1. wurtzite cadmium telluride: r²SCAN C33 70.30 GPa, C44 11.43 GPa, Voigt-Reuss-Hill Poisson ratio ν_VRH 0.349, longitudinal sound velocity vl (polycrystalline) 3.218 km/s, polycrystalline transverse sound velocity 1.551 km/s, Debye characteristic temperature from elastic data 158.3 K [experiment: CdTe (zincblende, F-43m): Poisson's ratio 0.41, longitudinal speed of sound 3.4 km/s (300 K), transverse speed of sound 1.7 km/s (300 K), Debye temperature 160 K (calorimetric, low-temperature limit)]